First-principles data

Task: estimate the r²SCAN+rVV10 result for the reaction O(surface) + F2(g) → 2 F(surface) + 1/2 O2(g) on initially bare m-HfO2(-111) after substitution of 5.3 O/nm² by 2 F per O removed (periodic surface cell, 1.31 nm² in area) (remark: not checked against measurements).
Answer: average reaction energy from zero to this coverage -5.21 eV

Q: What does r²SCAN+rVV10 give for the reaction H2O(g) → O(surface) + H2(g) on initially unpassivated aluminum (100) surface with oxygen adsorbed to an areal density of 0.8 atoms/nm² (periodic surface cell, 1.27 nm² in area) (remark: this method missed its lab check; a rebuilt layer, which a real surface needn't reach)?
A: The average reaction energy from zero to this coverage is -1.60 eV.

Q: What does HSE06//r²SCAN+rVV10 give for the reaction Cl(g) → Cl(surface) on Cl/Si(100), coverage 5.1 Cl nm⁻², adsorbed on the clean p(2×2) buckled-dimer reconstruction (periodic surface cell, 1.18 nm² in area) (remark: r2SCAN+rVV10 missed its lab check on metals)?
A: The average reaction energy from zero to this coverage is -3.97 eV.